Simulation summary

HSE06 gives the Hf_Cd defect in sphalerite-type cadmium telluride a distance between Hf and its nearest neighbor Te in the +2 charge state of 2.75 Å, an off-center displacement of Hf (charge state +2) of 0.06 Å, a distance between Hf and its nearest neighbor Te in the +1 charge state of 2.81 Å and an off-center displacement of Hf (charge state +1) of 0.04 Å.